SrMn(SeO3)2 (P21/c), (001) surface, ending in MnSeO over half a plane of O, half a plane of O and O by r²SCAN+U -> surface energy 0.41 J/m2
TaAlCaO$_{5}$ (C2/c), Mn substituting for Ta by r²SCAN with HSE06 band edges -> unpaired electrons (charge -1) 3, unpaired electrons (charge -2) 4, unpaired electrons (charge -3) 5